Simulation summary

At the r2SCAN + T-matrix level, a P_Mg center in magnesia in Fm-3m (charge +3) (remark: not checked against measurements; the defect's scattering is probably a little low; a charged defect's resonance can depend on the cell's size) shows a ν_res, lowest resonant scattering frequency of phonons, sharp or broad, from phase shifts of 10 THz. According to PBEsol, a triangular 10-atom Rh island on the (111) surface of Rh in Fm-3m (unreconstructed, one layer high on the crystal's own sites, 6×6 cell, bounded by A steps (square microfacets)) has an E_vac − EF of 4.87 eV. According to PBEsol, Mg diffusion in bulk Ir (remark: the same calculation in r2SCAN missed its lab check) has an activation energy for diffusion (including any defect formation energy) of 4.59 eV. At the PBEsol + spin-orbit coupling + Landauer transport level, Ta segregated to the Σ3 (111)[1-10] symmetric tilt GB in body-centred cubic W (substituting for W, 2.87 solute atoms per nm²) (remark: the same calculation in r2SCAN missed its lab check on pure metals' clean boundaries; the functionals differ widely on the added resistance; may not be converged) shows an increase in resistance-area product over the clean boundary of 0.030 fΩ m², an area-specific resistance of 1.47 fΩ m², a mean electron reflection probability of 53.8 % and a ballistic Landauer conductance per unit area of 0.3663 ×10¹⁵ S/m². At the r²SCAN level, the Mn-Ti complex formed by replacing two Cu atoms with one Mn and one Ti in copper in Fm-3m (108-site supercell) (remark: not checked against measurements; only an order of magnitude, with no vibrational entropy) shows a log₁₀ K_pair at 100 °C (dilute-limit equilibrium ratio of pair concentration to the product of isolated-solute concentrations, all per host atom) of 1.9 and a log₁₀ K_pair at 400 °C (dilute-limit equilibrium ratio of pair concentration to the product of isolated-solute concentrations, all per host atom) of 1.7. At the HSE06 (partly with r2SCAN force constants) + T-matrix level, Mn on Al's site in wurtzite AlN in P63mc (neutral, 4 unpaired electrons) (remark: not checked against measurements; leaves out scattering by the defect's spin or reorientation) shows a ν_res, lowest resonant scattering frequency of phonons, sharp or broad, from phase shifts of 5.3 THz. According to r²SCAN, V_In–Mg_In in c-indium sesquioxide (on the In site with 6 O neighbours at a mean 2.18 Å and the In site with 6 O neighbours at a mean 2.19 Å, net spin 4 μB at charge +2 and 3 μB at charge +1) (remark: the same atoms are lower as another defect; one charge would lose its carrier to a band; such energies were too low in their lab check) has a vertical emission energy for radiative electron capture at charge state +2 of 1.42 eV. According to r2SCAN-D4/SMD//B3LYP-D4, the aqueous cleavage of the Al-P bond of AlCl2(H2O)-PH2 (a cluster model of AlP) by water (3 further explicit waters, in pure water, hydrolysis) (remark: this method missed its lab check; the metal has fewer neighbors than in many solids, so may react far more easily than its film; the metal may hold too few waters; ωB97M-V's barriers on metals are below measured ones) has a largest free energy barrier at 25 °C measured from the reactants or any preceding minimum of 22.3 kJ mol⁻¹ and a log10 of the reaction rate per bond in 1/s from the Eyring equation for pure water at 25 °C of 8.9. At the r²SCAN level, an O atom (bonded to 2 In and 1 Ga; to 3 In and 1 Ga without the defect; 2.76 Å from the defect) at an O vacancy (charge +2; the missing O was bonded to 2 In and 1 Ga; nearest metals Ga at 2.0 Å, In at 2.5 Å, In at 3.0 Å, In at 3.2 Å and Ga at 3.4 Å) in amorphous indium-gallium oxide (3:1 In:Ga) (remark: such values missed their lab check; a learned potential made the glass; includes a lasting rearrangement of the glass; the sign means little, as η is near 1) shows a C_Q (e²qQ/h) of ¹⁷O of 5.07 MHz and an EFG asymmetry parameter η of 0.97. At the harmonic transition-state theory on rev-vdW-DF2 level, the reaction MoO2I2* → MoOI2* + O* on Mo(110) precovered with 10.7 CO per nm² (1.12 nm² cell) (remark: this method missed its lab check on clean surfaces' barriers; the layer rearranges into a higher form than its reference, and a lower one may exist; the saddle has no imaginary mode on a rigid slab; may be too fast, as any rise to the separated fragments isn't counted) shows a log10 kf(200 °C) in s⁻¹ of 4.4, a log10 kf(300 °C) in s⁻¹ of 5.8 and a log10 kf(400 °C) in s⁻¹ of 6.8. According to r2SCAN-D4//ωB97X-D3(BJ), gas-phase protolytic ligand exchange between RhF6 and CH3C(O)OH forming Rh(CH3C(O)O)F5 and HF (remark: the same calculation in ωB97M-V missed its lab check on transition metals' reaction enthalpies) has a ΔH_rxn at 298 K of -39.8 kJ mol⁻¹. According to r²SCAN, a Si vacancy with added H near the interface of HfO2 on Si(001) (3.1 Å into the Si from interface 1, the upper (001) face of Si against HfO2) (remark: one site in one model; a metastable level in HSE06; the same calculation in HSE06 missed its lab check) has a (0/-1) charge transition level above the Si VBM of 0.54 eV.